First-principles data

SrIrSn2 (space group Cmcm) (no spin) was studied in r²SCAN+rVV10, where its ρ_calc equals 8.98 g/cm³, its crystal binding energy relative to isolated atoms equals 4.74 eV atom⁻¹ and its D(EF) equals 0.405 per eV per atom. SrZnBi2 (space group I4/mmm) was studied in DFT (r2SCAN), where its ρ_calc equals 7.90 g/cm³, its energy above the convex hull of competing phases equals 14 meV/atom, its crystal binding energy relative to isolated atoms equals 2.48 eV atom⁻¹ and its D(EF) equals 0.17 per eV per atom. ZrNi4Zn (space group F-43m) was studied in r²SCAN+rVV10, where its ρ_calc equals 8.69 g/cm³, its energy above the convex hull of competing phases equals -22 meV/atom, its crystal binding energy relative to isolated atoms equals 4.93 eV atom⁻¹ and its D(EF) equals 0.57 per eV per atom. Within DFT (r2SCAN), breyite (CaSiO3) is found to have a ρ_calc of 3.08 g/cm³, an energy above the convex hull of competing phases of 14 meV/atom and a crystal binding energy relative to isolated atoms of 6.32 eV atom⁻¹. Experiment gives it a density of 2.91 g/cm³ (wollastonite). AlTi4ON2 (space group P63/mmc) was studied in DFT (r2SCAN), where its ρ_calc equals 4.79 g/cm³, its energy above the convex hull of competing phases equals 32 meV/atom, its crystal binding energy relative to isolated atoms equals 6.15 eV atom⁻¹ and its D(EF) equals 0.42 per eV per atom. Within DFT (r2SCAN), Na3Ti8O16 (space group Pm) is found to have a ρ_calc of 4.06 g/cm³, an energy above the convex hull of competing phases of 21 meV/atom, a crystal binding energy relative to isolated atoms of 6.27 eV atom⁻¹ and a D(EF) of 0.26 per eV per atom. Within DFT (r2SCAN), U2Co2In (space group P4/mbm) is found to have a ρ_calc of 12.56 g/cm³, an energy above the convex hull of competing phases of 97 meV/atom, a crystal binding energy relative to isolated atoms of 4.63 eV atom⁻¹ and a D(EF) of 1.20 per eV per atom. CuPt-ordered In2SbAs (space group R3m) was studied in DFT (r2SCAN), where its ρ_calc equals 5.56 g/cm³, its energy above the convex hull of competing phases equals 29 meV/atom, its crystal binding energy relative to isolated atoms equals 2.84 eV atom⁻¹ and its D(EF) equals 0.01 per eV per atom.